{"formula": "TiC/HfO₂ (2.8 nm)/SiO₂ (0.4 nm) stack with 3 Ta in the cap plane, 3 vacancies in the oxygen plane and 4 vacancies in the contact plane", "xc": "Tsu-Esaki tunnelling with the PBEsol/HSE06 barrier and PBEsol band mass", "log10 of the gate leakage [A/cm²]": -7.83}
{"formula": "WC on 2.6 nm HfO2 and 0.7 nm SiO2, contact plane with 2 Re", "xc": "Tsu-Esaki tunnelling with the PBEsol/HSE06 barrier and PBEsol band mass", "log10 of the gate leakage [A/cm²]": -7.40}
{"formula": "TaC on 2.5 nm HfO2 and 0.5 nm SiO2, oxygen plane with 3 C", "xc": "Tsu-Esaki tunnelling with the PBEsol/HSE06 barrier and PBEsol band mass", "log10 of the gate leakage [A/cm²]": -6.39}
{"formula": "HfN/2.6 nm HfO₂/0.5 nm SiO₂ gate stack whose O layer contains 1 C and 2 N, whose contact layer contains 3 Ga and whose second atomic layer contains 3 C and 1 vacancy site(s)", "xc": "Tsu-Esaki tunnelling with the PBEsol/HSE06 barrier and PBEsol band mass", "log10 of the gate leakage [A/cm²]": -4.48}